First-principles data

Q: What does r2SCAN+rVV10 give for tetragonal Pu2NaCl6 (space group P42/mnm, tetragonal)?
A: The energy above hull is 99 meV/atom, the cohesive energy is 4.17 eV/atom, the density is 4.49 g/cm³ and the formation energy with spin-orbit coupling is -2.296 eV/atom.

Task: estimate the r2SCAN meta-GGA result for tetragonal Au2Sr (space group I41/amd, tetragonal).
Answer: mean Bader basin volume (Sr) 19.5 Å³ and mean Bader basin volume (Au) 29.9 Å³

Task: estimate the r2SCAN+rVV10 shifted to the HSE06 gap result for triclinic C20H34N4O8Pd (space group P-1, triclinic).
Answer: onset of direct absorption at 1 per μm 4.89 eV, computed onset above band gap 0.73 eV, onset of direct absorption at 10 per μm 4.92 eV, direct absorption at 589 nm 0.00 per μm and efficiency of an ideal solar cell 0.5 μm thick by direct absorption 0.0 %

Task: estimate the r2SCAN+rVV10 result for triclinic C10H8Cl2CuN2 (space group P-1, triclinic).
Answer: electron density of states mass 7.4 m_e, effective density of conduction states at 300 K 5.1e+20 per cm³, distance to the next conduction band of its spin 0.00 eV, distance to the conduction bottom of the other spin 0.51 eV, hole mass 4.7 m_e and hole density of states mass 4.0 m_e

Task: estimate the r2SCAN meta-GGA result for monoclinic PdY4PSe2 (space group P2/m, monoclinic).
Answer: absorption of a small sphere in water (400 to 700 nm) 15 μm²/μm³ and absorption of a small sphere in water (700 to 1350 nm) 15 μm²/μm³

Q: What does r2SCAN meta-GGA give for ScAg3Al2 (space group P63/mmc)?
A: The states at the Fermi level is 0.36 per eV per atom.

Task: estimate the r2SCAN meta-GGA result for tetragonal SnIrRhHf (space group I-4m2, tetragonal).
Answer: mean Bader basin volume (Hf) 12.3 Å³, mean Bader basin volume (Rh) 17.7 Å³, mean Bader basin volume (Ir) 21.0 Å³ and mean Bader basin volume (Sn) 16.2 Å³

Q: What does r2SCAN+rVV10 give for triclinic C13H21Cl2FN2Pd (space group P-1, triclinic)?
A: The electron mass (at 5° from the normal to the bc plane) is 4.4 m_e, the electron mass (at 15° from c) is 8.7 m_e and the electron mass (at 2° from b) is 23 m_e.

Task: estimate the r2SCAN+rVV10 result for C2H5CdN3O5S (space group P-1).
Answer: electrons per atom (filled shells, Cd 4d) 10, band centre from the valence band top (filled shells, Cd 4d) -5.85 eV, electrons per atom (filled shells, C 2p) 2.5, band centre from the valence band top (filled shells, C 2p) -5.10 eV, electrons per atom (filled shells, O 2p) 5.0 and band centre from the valence band top (filled shells, O 2p) -2.81 eV

Task: estimate the r2SCAN meta-GGA result for orthorhombic VLaSe3 (space group Pnma, orthorhombic).
Answer: site moments (V) 1.82 μB

Q: What does r2SCAN+rVV10 give for orthorhombic InSr2SbTe5 (space group Cmc21, orthorhombic)?
A: The mean Bader basin volume (Sr) is 21.0 Å³, the mean Bader basin volume (In) is 22.8 Å³, the mean Bader basin volume (Sb) is 25.4 Å³ and the mean Bader basin volume (Te) is 43.0 Å³.

Task: estimate the r2SCAN+rVV10 result for hexagonal Sb2Te (space group P-3m1).
Answer: shear modulus 23.3 GPa, Young's modulus 57.4 GPa, Poisson ratio 0.23, density 6.46 g/cm³, hydrostatic bulk modulus 32.0 GPa and universal anisotropy index 3.1

Task: estimate the r2SCAN+rVV10 result for tetragonal C14H12O8Zn2 (space group I41/a, tetragonal).
Answer: mean Bader basin volume (Zn) 11.1 Å³, mean Bader basin volume (H) 6.9 Å³, mean Bader basin volume (C) 6.4 Å³ and mean Bader basin volume (O) 16.7 Å³

Q: What does r2SCAN meta-GGA give for Sc4Ir3Pt (space group P4/mmm)?
A: The shear modulus is 70.0 GPa, the Young's modulus is 185 GPa, the Poisson ratio is 0.32, the density is 11.7 g/cm³, the hydrostatic bulk modulus is 172 GPa and the universal anisotropy index is 0.29.

Q: What does r2SCAN meta-GGA give for hexagonal Au6CaSr2 (space group P6/mmm, hexagonal)?
A: The wavelength (dip in reflectance) is 420 nm and the reflectance (dip in reflectance) is 32 %.

Q: What does HSE06 hybrid DFT give for CsCuCrCl6 (space group C2)?
A: The computed least direct gap is 2.90 eV.